the reaction Ir(EtCp)(cod)* → Ir(cyclo[C(CHCH3)CHCHCHCH])(cod)* + H* on Ir(111) (cod: 1,5-cyclooctadiene) was studied in rev-vdW-DF2 (remark: this method missed its lab check), where its activation barrier from the adsorbed reactant equals 0.54 eV and its energy of the transition state relative to the gas-phase reactant equals -0.80 eV.
interstitial O in amorphous In-Ga-Zn oxide (In:Ga:Zn = 3:1:1) (at a site where it rests at charge 0 as a peroxide ion, with O bonded to Ga at 1.89 Å, In at 2.23 Å, and O bonded to Zn at 2.03 Å, In at 2.24 Å, Fermi level at the conduction band minimum, against ½O2) was studied in r²SCAN (remark: a learned potential made the glass; not checked against measurements, and a related check on crystals missed; one site in one model), where its formation energy (charge 0) equals 0.45 eV and its formation energy (charge -2) equals -0.35 eV.
Within HSE06, H at an interstitial site (H_i) in Si-I (charge 0, spin 1/2, about D3d symmetry, nucleus: Si with 4 Si at 2.36 Å, 6.64 Å from the atom with the most spin, mean of 2 alike) (remark: this charge is never the stable one; probably depends on the cell's size; the isotropic part lacks core polarization) is found to have a principal ²⁹Si hyperfine value (smallest in size) of -6.72 MHz, a principal ²⁹Si hyperfine value (middle in size) of -6.72 MHz and a principal ²⁹Si hyperfine value (largest in size) of -6.85 MHz.
the reaction Co(CO)4* → Co(CO)3* + CO* on Si-terminated CoSi2(111) precovered with 3.6 CO per nm² (1.12 nm² of surface per periodic cell) was studied in r²SCAN+rVV10//rev-vdW-DF2 (remark: the same calculation in rev-vdW-DF2 missed its lab check on clean surfaces' barriers; the barrier may be far too high, as the top wasn't joined to the reactant; no saddle, as the path falls straight to the products), where its energy of the proposed path's top above the adsorbed reactant equals 0.39 eV and its energy of the proposed path's top relative to the gas-phase reactant equals -1.49 eV.
Within HSE06 on r²SCAN geometries, an O atom (bonded to 4 In; to 3 In and 1 Ga without the defect; 3.38 Å from the defect) at interstitial H (charge -1; as a hydroxyl; nearest metals Ga at 2.4 Å, In at 2.6 Å, In at 2.7 Å, Ga at 2.8 Å and Ga at 2.9 Å) in a-InGaO (In:Ga = 1:1) (remark: such values missed their lab check; a learned potential made the glass; the structure isn't a minimum in HSE06; metals trap two of the electrons, and in HSE06 such forms are almost never as stable as charge +1; includes a lasting rearrangement of the glass; the sign means little, as η is near 1) is found to have a quadrupole coupling C_Q of ¹⁷O of -2.92 MHz.
Within r²SCAN, hydrogen at the coincidence-lattice interface of rhodium (111) with the nitrogen-terminated (111) face of TiN (1.00 nm² of interface per solute atom, surface cell ratio 16:13, relative rotation 13.9°, residual TiN strain -0.4% / -0.4%) (remark: not checked against measurements; an idealized interface, with no sites tried inside the TiN) is found to have a segregation energy from an interstitial site in bulk Rh (negative if bound) (most stable site) of -0.03 eV.
the gas-phase silylation TiCpCl3 + SiH4 → Ti(SiH3)Cl3 + CpH was studied in CCSD(T)//ωB97X-D3(BJ) (remark: not checked against measurements), where its reaction enthalpy at 298 K equals 194.6 kJ/mol.
Within r²SCAN, As at an interstitial site (As_i) in zincblende SiC (at the lowest point of the migration energy curve) (remark: a rival form or path lies close; not checked against measurements) is found to have a lowest principal value of the elastic dipole (positive if it expands the crystal) (charge +1, Fermi level at the valence band top) of 32.6 eV, a middle principal value of the elastic dipole (positive if it expands the crystal) (charge +1, Fermi level at the valence band top) of 35.5 eV and a highest principal value of the elastic dipole (positive if it expands the crystal) (charge +1, Fermi level at the valence band top) of 50.9 eV.